First-principles data

Task: estimate the PBEsol result for a Sn atom occupying an Al lattice site (Sn_Al) in NiAl (Pm-3m) (remark: not checked against measurements).
Answer: formation energy relative to the most stable Sn site in the extreme Ni-rich limit, where a native defect has zero formation energy 0.00 eV, formation energy relative to the most stable Sn site in the extreme Al-rich limit, where a native defect has zero formation energy 0.00 eV and formation energy relative to the most stable Sn site, at the midpoint of the chemical potential range 0.00 eV

Task: estimate the HSE06 result for P42/nmc tetragonal HfO2, Dy on 18.8% of cation sites, compensating O vacancies on 4.69% of O sites (unstressed, disorder represented by a single Hf26Dy6O61 quasirandom cell) (remark: not checked against measurements; the tetragonal cell is distorted, and is tetragonal only on average; nearer to cubic than to tetragonal; 4f levels left out).
Answer: calculated band gap (counting any defect levels) 5.88 eV

Q: What does transition-state theory on r2SCAN+rVV10 give for the reaction Si-O + HF → Si-F + H-O of one molecule with one Si-O bond in a-Si2N2O (at a typical Si–O–Si linkage of 122°, breaking bond 1.61 Å, target Si bonded to 3 O and 1 N, leaving O to 2 Si) (remark: not checked against measurements; a learned potential made the glass; other bonds change too; may be several orders of magnitude too high; the highest of 2 saddles; the attacked bond doesn't fully break; no tunnelling or back reaction)?
A: The intrinsic rate constant at 25 °C with the molecule in place at the bond (log10 of the value in s⁻¹) is -15.9 and the log10 of the rate in s⁻¹, normalized per bond, at the equilibrium gas loading for 1 bar and 25 °C is -16.9.

Q: What does rev-vdW-DF2//r2SCAN+rVV10 give for the reaction N-H* + SnCl4 → N-SnCl3* + HCl on amorphous Si3N4 with 4.3×10¹⁴ cm⁻² NH2 and 4.3×10¹⁴ cm⁻² NH (supercell area of 1.16 nm²) (remark: r2SCAN+rVV10 missed its lab check on barriers; its edge-sharing tetrahedra may be unusually reactive; one patch of a glass that a learned potential made; the saddle may be that of another motion; the slab has a lower form)?
A: The energy barrier with respect to the adsorbed state is 0.72 eV, the saddle-point energy relative to the isolated reactants is -0.66 eV and the max ΔE‡ from a minimum on the path is 0.90 eV.

Task: estimate the transition-state theory on r2SCAN+rVV10 result for the reaction O-H* + Ru(tmm)(CO)3 → O-Ru(CO)3(tmm·H)* (Ru(tmm)(CO)3 = tricarbonyl(trimethylenemethane)ruthenium) at a full inhibitor layer of butanethiol (bound by BuSH + OH* → C4H9S* + H2O; 5.2 per nm²), less one molecule per cell, on a-InGaZnO4 (6.9 OH/nm²) (1.16 nm² slab cell, gas phase at 10 Pa) (remark: not checked against measurements; a higher saddle may lie on the way; from a constrained structure, not a true saddle; one patch of a glass that a learned potential made; the slab has a lower form; with estimated vibrations).
Answer: log10(A / s⁻¹) for the reaction from the adsorbed state at 250 °C 12.9 and log10[k(250 °C)/s⁻¹] for the adsorbed precursor state reacting -15.8

Q: What does r2SCAN+rVV10 give for dicarbonyl(methylcyclopentadienyl)(nitrosyl)molybdenum adsorbed on a-TiO2 (4.1 OH/nm²) (supercell area of 1.46 nm²) (remark: one patch of a glass that a learned potential made)?
A: The d(O_ads–Ti_surf), shortest is 2.26 Å and the net Bader charge of the adsorbed molecule is 0.05 e.

Q: What does binary-encounter-Bethe (BEB) theory on Hartree-Fock orbitals with an ωB97M-V threshold give for gaseous TaOCl3 (name: trichlorooxotantalum) (remark: not checked against measurements; Hartree-Fock's electronic state may differ from DFT's)?
A: The total ionisation cross section σ_ion for 12 eV electrons is 0.00672 Å², the total ionisation cross section σ_ion for 15 eV electrons is 0.990 Å², the total ionisation cross section σ_ion for 20 eV electrons is 4.25 Å², the total ionisation cross section σ_ion for 30 eV electrons is 8.72 Å², the total ionisation cross section σ_ion for 50 eV electrons is 12.5 Å² and the total ionisation cross section σ_ion for 70 eV electrons is 13.4 Å².

Task: estimate the HISS result for oxygen vacancy near the interface of silicon (001) with Si4O5N2 (4.3 Å deep in the a-Si4O5N2 layer measured from interface 1, bonded to 2 Si) (remark: one site in one model; the same calculation in HSE06 missed its lab check).
Answer: effective electron correlation energy, U_eff, of the defect in charge state +1 -2.08 eV

Q: What does LDA on r2SCAN+rVV10 geometries give for a monoclinic P21/c ZrO2 (001) film sandwiched between short-circuited Mo(110) electrodes (8 cation planes thick, clamped to the polar phase's lattice, twofold axis a along the polar phase's long axis, bcc Mo strained to fit the film, abrupt single-domain model) (remark: the same calculation in HSE06 missed its lab check)?
A: The Schottky barrier for electrons, averaged over the two electrodes is 0.68 eV and the hole barrier height averaged over both interfaces is 2.92 eV.

Q: What does scalar-relativistic MP2 give for an isolated pair of neutral Cs and Au atoms (lowest electronic state found, relative to the separate atoms) (remark: not checked against measurements)?
A: The pair potential V(r) at r = 0.45 Å is 6383.9 eV, the pair potential V(r) at r = 0.5 Å is 4630.1 eV, the pair potential V(r) at r = 0.6 Å is 2594.2 eV, the pair potential V(r) at r = 0.7 Å is 1503.6 eV, the pair potential V(r) at r = 0.9 Å is 572.0 eV and the pair potential V(r) at r = 1 Å is 360.5 eV.

Q: What does PBEsol on HSE06 geometries give for a Mg atom occupying a Ga lattice site paired with a vacant Ga site (Mg_Ga–Va_Ga) in wurtzite GaN (P6_3mc) (charge -1, spin 3/2, about C1 symmetry, nucleus: N with 2 Ga at 1.89 Å and 1 Mg at 2.01 Å, with the most spin)?
A: The isotropic part of the nitrogen-14 hyperfine tensor is 8.45 MHz, the ¹⁴N anisotropic hyperfine constant b (A∥ = a + 2b) is 10.5 MHz, the quadrupolar coupling constant C_Q for nitrogen-14 is 3.78 MHz and the net unpaired spin inside the atomic Voronoi polyhedron is 0.742 electrons.

Q: What does ωB97M-V with measured sublimation enthalpies give for the reaction Rh(EtCp)(chd)(g) + 26 H2O(g) → Rh(s) + 13 CO2(g) + 69/2 H2(g) (chd: 1,3-cyclohexadiene) (remark: this method missed its lab check)?
A: The Δ_rH(298 K) is 10.65 eV.

Task: estimate the r2SCAN+rVV10 result for a vacuum-separated HfO2 (011) slab containing 8 cation planes and constructed from the non-centrosymmetric orthorhombic structure (space group Pca2_1) (polar axis along c, 4 H2O adsorbed on each surface and 1 H⁺ transferred from the positive to the negative surface per 37 Å² cell) (remark: not checked against measurements).
Answer: average M–O_3c bond length on the negative polar face 2.10 Å, Bader charge averaged over O atoms bound to 3 cations on the face with negative polarization charge -1.31 e, average length of the bond from OH to its 1 coordinating metal ion at the negative polar termination 2.13 Å, average net Bader charge of 1-fold cation-coordinated OH at the negative polar surface -0.68 e, d_avg(OH–cation) for 2-fold coordination at the negative polar surface 2.19 Å and average net Bader charge of 2-fold cation-coordinated OH at the negative polar surface -0.70 e

Task: estimate the r2SCAN on r2SCAN+rVV10 geometries result for intact adsorbed benzaldehyde on bare (0001)-oriented ruthenium surface (θ = 0.99 nm⁻²).
Answer: Φ (with adsorbate) 4.16 eV

Task: estimate the LDA result for an antiparallel bilayer of PtSe2 on HfSe2 in AbC AcB stacking (sites lettered from the bottom, anions in capitals, strained to a common lattice) (remark: not checked against measurements).
Answer: VBM relative to the vacuum level above -5.618 eV and energy of the conduction band bottom with the top-side vacuum level set to zero -5.328 eV

Q: What does r²SCAN give for slip by 1/3[1-100] on the (0001) plane in SiC (P6_3mc) (6H polytype, glide set, p = 10×10²⁰ cm⁻³ (free holes)) (remark: not checked against measurements)?
A: The γ_usf with in-plane atomic positions held fixed and relaxation along the plane normal is 2547 mJ/m², the fraction of the full slip at which the generalized stacking fault energy peaks, relaxed only along the normal is 0.5, the peak restoring shear stress from the GSFE curve, normal-only relaxation is 45.02 GPa and the generalized stacking fault energy (GSFE) at the end of the slip path, relaxed only normal to the fault plane is 1.5 mJ/m².

Task: estimate the PBEsol ΔSCF on r2SCAN+rVV10 geometries result for a surface Al atom (bonded to 6 Ru and 3 Al, and to S of the adsorbate; level with the adsorbate-free surface's top heavy atom) beside adsorbed atomic S on clean RuAl(110) (θ = 1.00 nm⁻²) (remark: its lab check passed, but had no case like this).
Answer: XPS chemical shift of Al 2p3/2 from the substrate component 0.56 eV

Task: estimate the r2SCAN-D4//ωB97X-D3(BJ) result for the gas-phase DEA channel Ni(C2H4) + e⁻ → Ni⁻ + C2H4 (remark: not checked against measurements).
Answer: 0 K thermochemical limit for the reaction 0.57 eV

Task: estimate the r2SCAN-D4//ωB97X-D3(BJ) result for the gas-phase dissociative electron attachment e⁻ + AlEt2Cl → AlEt2⁻ + Cl (remark: not checked against measurements).
Answer: 0 K thermochemical limit for the reaction 4.36 eV

Task: estimate the HISS result for a N interstitial defect (N_i) in monoclinic Ga2O3 (spin magnetic moments of 1 and 0 μB in charge states 0 and -1, respectively, metastable in charge state 0) (remark: this method missed its lab check).
Answer: trap level E_t − E_v (0/-) 3.19 eV and trap depth E_c − E_t (0/-) 2.20 eV

Task: estimate the transition-state theory on rev-vdW-DF2//r2SCAN+rVV10 result for H2 adsorbed on a full inhibitor layer of pivalic acid (bound by tBuCOOH + OH* → C5H9O2* + H2O; 0.7 per nm²) on SiOCH, modeled as methylated amorphous SiO2 with 2.8 Si-CH3 and 1.4 OH per nm² (supercell area of 1.45 nm²) (remark: r2SCAN+rVV10 missed its lab check on layers' densities and losses; one patch of a glass that a learned potential made; the slab may have a lower form).
Answer: Arrhenius E_a for molecular desorption at 250 °C 0.02 eV, decadic logarithm of the molecular desorption rate constant in s⁻¹ at 150 °C 11.8, decadic logarithm of the molecular desorption rate constant in s⁻¹ at 250 °C 11.8, decadic logarithm of the molecular desorption rate constant in s⁻¹ at 350 °C 11.8 and decadic logarithm of the molecular desorption rate constant in s⁻¹ at 450 °C 11.8

Task: estimate the r2SCAN-D4//ωB97X-D3(BJ) result for the gas-phase dissociative ionization e⁻ + Hf(OMe)4(NHMe2) → Hf(OMe)3(NHMe2)⁺ + OCH3 + 2 e⁻ (remark: not checked against measurements).
Answer: 0 K thermochemical limit for the reaction 8.90 eV

Q: What does RPBE-D3//r2SCAN+rVV10 give for SiHMe(OEt)2 adsorbed on hydroxylated α-Al2O3(0001), with 15.3 bridging OH per nm² (adsorbed as the whole molecule, 0.73 per square nanometre) (remark: not checked against measurements)?
A: The adsorption energy E_ads (negative = exothermic) is -1.06 eV.

Q: What does r2SCAN+rVV10 give for Ir grown pseudomorphically on the clean TiN(100) surface?
A: The epitaxial strain vs. relaxed fcc (100) of the film material (tension > 0) is 10.2 % and the biaxial misfit strain relative to bcc (100) at equal atomic volume (tensile positive) is -1.8 %.